| Compound | Space group | Case | Method | ε_s | observed |
|---|---|---|---|---|---|
| Rb2TeBr4I2 | C2/m | on the lattice of K2TeBr4I2 | DFT-PBEsol | 9 | - |
| LiNbO3-type zinc metatitanate | - | (0001) plane strained biaxially by -3% | DFT-r2SCAN | 28 | unstrained ZnTiO3 (ilmenite, R-3): static permittivity 19 (ceramic, microwave, 10 GHz) |